Formula; Symmetry; Case; Method; Remark; Result
α-cristobalite SiO2(101) slab bearing 4.9 single silanols (≡Si-OH) per square nanometer of surface; -; band of the Si-O stretch of O bonded to Mg and Si (one mode per cell) at the reacting site after the step Mg-O-H* + Hf(NMe2)4 → Mg-O-Hf(NMe2)3* + HNMe2 (earlier: MgCp2 binds at O-H and loses Cp as CpH, then H2O replaces the grafted group's Cp with OH, releasing CpH), 1.6 nm² supercell; r²SCAN+rVV10; the product may have lower forms; "average bond length for the stretching mode 1.571 angstrom; Cartesian force constant of the bonded pair projected onto the bond axis 36.5 eV/Å²"
alpha-alumina; R-3c, no. 167; Y-O pair (Y_Al–O_i), charge +1, spin 1/2, about C1 symmetry, nucleus: O with 4 Al at 1.86 to 2.03 Å, 2.33 Å from the atom with the most spin; HSE; -; atomic p spin population ρp (PAW sphere) 0.089 electrons